First-principles data

| Crystal | Space group | Case | Method | Remark | Result |
|---|---|---|---|---|---|
| isolated In⁰–La⁰ atom pair | - | lowest electronic state found, classical scattering by the repulsive part of the potential, by centre-of-mass energy | scalar-relativistic r2SCAN | not checked against measurements | MTCS at 100 eV 5.86 Å²; MTCS at 300 eV 3.67 Å²; MTCS at 1000 eV 2.08 Å²; MTCS at 3000 eV 1.12 Å² |
| pristine W(110) | - | Cl atom (bonded to 3 W of the surface) of adsorbed atomic Cl, coverage 0.88 per nm² | r2SCAN ΔSCF on r2SCAN+rVV10 geometries | not checked against measurements | Cl 2p3/2 core-electron binding energy shift (ΔCEBE) relative to Cl bound to H in an isolated HCl molecule once the adsorbate-free substrate's work function is added -2.89 eV; initial-state contribution to the chlorine 2p3/2 chemical shift from chlorine bonded to hydrogen in HCl vapour, corrected by adding the adsorbate-free substrate's work function 1.52 eV; final-state term of ΔBE(Cl 2p3/2) vs. Cl bonded to H in gas-phase HCl, after adding the work function Φ of the adsorbate-free surface -4.41 eV |
| one Re atom on a perfect, vacancy-free 1T-HfSe2 ML sheet (freestanding) | - | where it lands | r2SCAN+rVV10 | this method missed its lab check | normal distance to the central plane of the 2D layer 2.02 Å |
| monoclinic (P21/c) Hf0.5Zr0.5O2 with La on 6.25% of the cation sites and compensating vacancies on 1.56% of the O sites | - | clamped to the polar phase's (111) plane at +2% biaxial strain, in its own lowest orientation, one quasi-random Hf15Zr15La2O63 cell | PBEsol | not checked against measurements | theoretical band gap (counting any defect levels) 3.54 eV |
| bixbyite indium oxide | No. 206 | substitutional Nb impurity at the In site (Nb_{In}), charge +2, on the In site with 6 O at 2.13 to 2.23 Å, atom: In with 6 O at 2.15 to 2.32 Å, 3.4 Å from the defect | HSE06 ΔSCF on r2SCAN geometries | such values missed their lab check, which had only other elements | In 3d core-level shift relative to the same site in the perfect crystal 0.85 eV; ΔEB(In 3d) relative to the perfect-crystal In site average 0.81 eV |
| oxygen vacancy (V_O) close to the interface between amorphous SiO2 and amorphous InGaZnO4 (model 2) | - | 1.8 Å into the amorphous SiO2 from interface 2, at a site bonded to 1 In + 1 Si | HSE06 | one site in one model; one charge is only metastable; not converged with the cell's size; this method missed its lab check; includes rebonding | vertical charge transition level above the VBM of amorphous InGaZnO4 (charge +1 → +2) 0.48 eV; reorganization energy in the final charge state, q = +1 → +2 2.91 eV; ΔQ (+2/+1) 11.6 amu^½ Å |
| α-alumina | - | Cl-vacancy pair (Cl_{O}–v_{Al}), charge -1, spin 1/2, about C1 symmetry, nucleus: O with 4 Al at 1.85 to 2.08 Å, 2.31 Å from the atom with the most spin | DD-PBE0 on HSE06 geometries | - | isotropic part of the ¹⁷O hyperfine tensor -30.8 MHz; axial component of the ¹⁷O hyperfine tensor, (A∥ − A_iso)/2 -18.1 MHz; quadrupolar coupling constant χ of oxygen-17 3.01 MHz; integrated spin magnetization in the atom's Voronoi volume 0.101 electrons |
| O2 as a molecular interstitial in an amorphous InGaZnO4 model obtained by cooling at 270 K ps⁻¹ | - | mean over sites beside voids, Fermi level at the conduction band minimum, against O2 gas | r2SCAN | a learned potential made the glass; not checked against measurements, and a related check on crystals missed; without dispersion | formation energy in charge state 0 0.31 eV; formation energy in charge state -1 -0.22 eV; formation energy in charge state -2 -0.46 eV |
| HfO2/SiO2 on Si(001) (model 2) | - | O atom (bonded to 2 Si at 1.63 Å with an angle of 151°; 0.2 Å into the Si from the Si/SiO2 interface at the channel's lower face) in a stack | PBEsol ΔSCF on HSE06 geometries | atoms' shifts narrowly missed their lab check; one small model of the interface; includes this model's interface dipole | O 1s binding energy shift with respect to the average peak position within the amorphous SiO2 on the upper surface of the channel -1.34 eV; oxygen 1s chemical shift excluding final-state screening, referred to the average photoemission line inside the amorphous SiO2 on the upper surface of the channel -0.38 eV; final-state shift ΔE_final(O 1s) from the mean line inside the a-SiO2 on the upper channel surface -0.96 eV |
| the aqueous cleavage of the Si-N bond of SiH(NH2)2-NHSiH3 (a cluster model of hydrogen-rich nitride or polysilazane) by HF2⁻ | - | 3 further explicit waters, etchant at 1 mol/L, associative path | r2SCAN-D4/SMD//B3LYP-D4 | this method missed its lab check | relative Gibbs energy of intermediate 3 (adduct, 25 °C, separated reactants = 0) 7.5 kJ mol⁻¹; ΔG‡ of TS4 (Si–N bond scission) measured from the separated reactants at 25 °C 19.8 kJ mol⁻¹; Gibbs free energy of the product complex relative to the separated reactants at 25 °C -55.8 kJ mol⁻¹ |
| otherwise clean Ge(001)-2×1 | - | reaction GeH3* → GeH2* + H* (decomposition of an adsorbed fragment; the group's H moves to a surface Ge atom that is bonded to its site, and its Ge atom bonds to a surface Ge atom that is bonded to its site) at neighbouring atoms of two dimers in one row (Ge-GeH3 and Ge-H), 2.56 nm² cell | rev-vdW-DF2//r2SCAN+rVV10 | r2SCAN+rVV10 missed its lab check on barriers; a state with two lone dangling bonds may have a lower, spin-polarized form | forward reaction barrier, Ea,fwd 0.47 eV; Ea,rev 0.26 eV |
| Ru(0001), with a quarter layer of O in hcp hollows (2×2) | - | N atom (bonded to 2 C and Si, and to Ru of the surface) of intact adsorbed SiH3(NMe2), coverage 0.99 per nm² | r2SCAN+rVV10 | at best metastable, as a reacted form is lower | nitrogen–carbon bond length 1.49 Å; nitrogen–silicon bond length 1.80 Å; nitrogen–ruthenium bond distance to the surface 2.40 Å; height z (z = 0 at the top heavy atom of the adsorbate-free surface) 1.3 Å |
| deprotonation of [V(H2O)6]²⁺ in water to give [V(OH)(H2O)5]⁺ and H⁺ | - | - | PBE0-D3(BJ)/SMD//B3LYP-D4 with no outer waters and a literature proton hydration energy | the same calculation in ωB97M-V/SMD missed its lab check; the method's mean absolute error on like measurements is 4.1 log units | pKa value at 25 °C 12.8 |
| fcc iridium | - | vacancy-mediated vanadium diffusion on the Ir sublattice, path: the lowest for long-range travel | r2SCAN | - | activation energy for migration 2.51 eV |
| gas-phase dissociation dmap → (CH3)2NCH2CHO + CH3 | - | parent molecule: 1-dimethylamino-2-propoxyl radical | CCSD(T)//ωB97X-D3(BJ) | not checked against measurements | D_0 0.35 eV |
| TiCl⁻ formation by electron attachment to gas-phase TiClI with loss of a neutral iodine atom | - | - | CCSD(T)//ωB97X-D3(BJ) | not checked against measurements | thermodynamic threshold (T = 0 K) 2.40 eV |